Computed values

[RPBE//rev-vdW-DF2] cyclo[C(CH2CH3)(O)CHCCHCH](ads) + O(ads) → cyclo[C(CH2CH3)(O)CHCCCH](ads) + OH(ads) on Ir(100): ΔE‡ from the separately adsorbed reactants = 1.27 eV
[r2SCAN on r2SCAN+rVV10 geometries] glassy Na2Si2O5, one triplet O2 molecule (remark: not checked against measurements; a learned potential made the glass; the search can miss sites where the gas takes an electron or reacts; in some cells a lower path may be missing, or one of the path's saddles is unconfirmed, so the barrier may be too low): gas permeation barrier, taken as the maximum insertion energy along the easiest path through the glass with respect to the free gas (median of 5 supercells) = 1.47 eV, median diffusion barrier over 5 cells (highest point on the lowest-barrier path through the glass, relative to the lowest-energy site) = 1.29 eV
[rev-vdW-DF2] a-InGaZnO4 terminated by OH at an areal density of 6.9 nm⁻², band of the bend of OH bonded to Ga and In (the higher in wavenumber of 2 such; one mode per cell) at the reacting site before the step O-H* + O-SiH2(NHtBu)* → (O)2SiH2* + tBuNH2 (earlier: SiH2(NHtBu)2 binds at O-H and loses NHtBu as tBuNH2), 1.2 nm² cell (remark: such values missed their lab check in r2SCAN+rVV10; one small patch, and a learned potential made the glass): harmonic frequency ω = 1153 cm-1
[r2SCAN+rVV10] lone Ta adatom on 1.5% biaxially compressed Cu(110) (remark: not checked against measurements; the adatom is metastable, as it's lower once it enters or rearranges the surface; it may sink or react before it hops; the adatom is partly embedded, or the surface buckles under it): minimum activation energy for surface diffusion by hopping = 0.219 eV, adatom migration barrier for hopping in the second most favorable direction = 2.363 eV, barrier for replacement of a surface-layer atom by the adatom (exchange process) = 0.032 eV
[PBEsol on r2SCAN geometries] V2N (P-31m, #162), palladium-for-nitrogen substitution, the lowest of the inequivalent sites, rich limits set by the pure elements or spontaneous vacancies, ignoring other compounds (remark: not checked against measurements): solution energy of Pd under V-rich conditions, relative to bulk Pd = 3.83 eV, solution energy of Pd under N-rich conditions, relative to bulk Pd = 7.20 eV
[r2SCAN on HSE06 geometries] diamond (C), defect pair of a substitutional magnesium dopant and a substitutional aluminum dopant, charge 0, spin 1/2, about Cs symmetry, nucleus: C with 4 C at 1.51 to 1.55 Å, 1.51 Å from the atom with the most spin, mean of 2 alike (remark: in a test radical the isotropic part was over 25% off the all-electron value): A_iso(¹³C) = -7.84 MHz, b(¹³C) (where A∥ = a + 2b) = 1.04 MHz
[HSE] gallium vacancy near the heterointerface of pseudomorphic Al0.25Ga0.75N grown on GaN(0001), 1.6 Å into the Al0.25Ga0.75N from interface 1, the Ga face, (0001), of GaN against Al0.25Ga0.75N, at a site bonded to 4 N (remark: one site in one model; a metastable level; the defect moves or rebonds away from this site; this method missed its lab check; includes rebonding): vertical CTL from q = +3 to q = +2 with respect to the GaN VBM = 2.05 eV, lattice relaxation energy following the vertical +3 → +2 transition = 1.05 eV, vertical CTL from q = +2 to q = +3 with respect to the GaN VBM = -0.11 eV, lattice relaxation energy following the vertical +2 → +3 transition = 1.11 eV, mass-weighted distortion ΔQ (+3/+2) = 4.2 amu^½ Å
[r2SCAN+rVV10 on rescaled rev-vdW-DF2 geometries] Ru substituting for one Ti atom 4.5 Å beneath the Si-terminated (021) surface of C49-TiSi2, axes a < c < b (remark: the same calculation in rev-vdW-DF2 missed its lab check on pure metals; the real surface would probably be partly covered by its own adatoms): E_sub (Ru replacing Ti, solid Ru and Ti as references) = 1.87 eV
[HSE] interstitial hydrogen near the interface between amorphous HfO2 and the underlying amorphous SiO2, 4.0 Å into the amorphous HfO2 from interface 1, bonded to 1 O at charge +2, bonded to 3 Hf at charge -1 (remark: one site in one model; the H stays a proton, with its electrons on the stack's own atoms): net spin magnetic moment in charge state 0 = 1 μB, distance from the H atom to its nearest bonded neighbor, O, in the 0 charge state = 1.009 Å, partial charge of the hydrogen atom from intrinsic atomic orbitals, charge state 0 = 0.29 e, largest local magnetic moment by Hirshfeld analysis, on Hf, charge state 0 = 0.28 μB
[HISS] interstitial O near the interface of SiO2 on Si(001) (model 2), 2.4 Å into the Si from interface 1, bonded to 2 Si at charge 0 (remark: one site in one model; shallow levels aren't counted): charge state of lowest formation energy over the whole Si band gap = 0.00 e
[rev-vdW-DF2//r2SCAN+rVV10] hydroxylated α-cristobalite SiO2(101) (single silanols, 4.9 OH/nm²), reaction Ga-O-H* + SiCl4 → Ga-O-SiCl3* + HCl (next cycle's ligand exchange; following O-H* + GaMe3 → O-GaMe2* + CH4 and then O-GaMe2* + H2O → O-GaMe(OH)* + CH4 and then O-GaMe(OH)* + H2O → O-Ga(OH)2* + CH4; the grafted Ga is bonded to one O and one OH of the surface), 1.63 nm² cell (remark: not checked against measurements; the starting surface has a lower form): ΔE_ads of the pre-reaction complex (negative when bound) = -0.46 eV, energy of the separated products relative to the separated reactants = -0.52 eV, reaction energy from separated reactants to separated products at the most favorable site found = -0.61 eV, reaction energy from isolated reactants to adsorbed products (before desorption) = -0.89 eV, energy required to desorb the gaseous product = 0.37 eV
[PBE0-D3(BJ)//ωB97X-D3(BJ)] reactant complex (RC) of the protolysis Nb(CH3)3Cl2(g) + HCOOH(g) → Nb(HCOO)(CH3)2Cl2(g) + CH4(g), singlet (remark: not checked against measurements): ΔH(298 K) relative to separated reactants = -29.4 kJ/mol